{"formula": "Cs3RbBr3I", "sg": "Amm2", "xc": "HSE06 hybrid DFT", "remark": "doubtful: it includes the strain energy of another functional's geometry", "energy of mixing from Rb4Br3I and Cs4Br3I in the Cmmm structure [meV/atom]": 2.094}